crystal	symmetry	theory	remark	energy of mixing ΔE_mix (reference states: Li2Cd2Ag and Li2Cd2Ti, both in space group P4/m) [meV per atom]
AgTiCd4Li4	P4/m	GGA-PBEsol	doubtful: the cell and its end members may not have kept one structure	54.51